Simulation summary

With r2SCAN with HSE06 band edges, we obtain for an Ag monovacancy (VAg) in Ag₂SiSe₃ (P2₁/c) (lattice site 4e (0.27, 0.54, 0.76), growth environment where the defect forms most readily) a formation energy with Fermi level at valence band top (charge 0) of 0.68 eV and a formation energy with Fermi level at valence band top (charge -1) of 0.81 eV.
With HSE06, we obtain for a Sr-on-Ag substitution (SrAg) in AgCuAl₂S₄ (I4̄2m) a transition level above valence band (+1/0) of 2.52 eV and a transition level below conduction band (+1/0) of 0.06 eV.
With r2SCAN+U, we obtain for the interchange of one Co atom and one Si atom in Ba₂CoSi₂O₇ (P4̄2₁m) (charge: 0) an energy to exchange two nearby atoms of 2.46 eV.
Calculations on a W-on-Zr substitution (WZr) in HfZrO₄ (Cmmm) with HSE06 yield an emission width at 300 K (hole capture at charge +1) of 0.74 eV.